First-principles data

formula & symmetry & system & functional & average Te 3d5/2 screening shift [eV] \\
\hline
Ca2MgTe3 & P-3m1 & element: Te & r²SCAN & 1.26 \\